Simulation summary

| compound | symmetry | theory | result |
|---|---|---|---|
| Zr3Ta3N | Fd-3m | r2SCAN | mean net atomic charge of Zr from Bader analysis 1.27 e; mean net atomic charge of Ta from Bader analysis -0.64 e; mean net atomic charge of N from Bader analysis -1.89 e |
| Ga2Pt2RhSnY3 | Amm2, #38 | r2SCAN | bulk elastic modulus 117 GPa |
| La2Ni5Si4 | Fmmm, #69 | r2SCAN | optical reflectivity R at 450 nm 41 %; optical reflectivity R at 550 nm 44 %; optical reflectivity R at 633 nm 43 %; optical reflectivity R at 650 nm 43 % |
| C10H8N4O14SYb2 | C2/c, #15 | r2SCAN+rVV10 | m(Yb) 0.94 μB |
| F2OTl4 | I-42m, #121 | r2SCAN+rVV10 | principal component of the electric field gradient at the thallium site -33.4 ×10²¹ V/m²; Tl-site field-gradient asymmetry parameter 0.39; principal component of the electric field gradient at the oxygen site -3.14 ×10²¹ V/m²; O-site field-gradient asymmetry parameter 0.00; unsigned quadrupole coupling constant (QCC) of O 1.94 MHz; highest zero-field quadrupole resonance frequency of the O nuclei 0.583 MHz |
| InPd2RhSc4 | R-3m, #166 | r2SCAN | plasma frequency 3.63 eV; rms electron group velocity at E_F 4.53 ×10⁵ m/s; ρλ 18.4 ×10⁻¹⁶ Ω m²; plasma frequency along the direction where it is lowest 3.47 eV; plasma frequency along the direction where it is highest 3.71 eV; best-axis ρλ 17.8 ×10⁻¹⁶ Ω m² |
| CoF4Na2 | Pbam, #55 | r2SCAN+U | m_h* along c 13 m_e |
| Cl2EuF2Sr | P4mm, #99 | r2SCAN | mean net atomic charge of Sr from Bader analysis 1.68 e; mean net atomic charge of Eu from Bader analysis 1.65 e; mean net atomic charge of Cl from Bader analysis -0.82 e; mean net atomic charge of F from Bader analysis -0.85 e |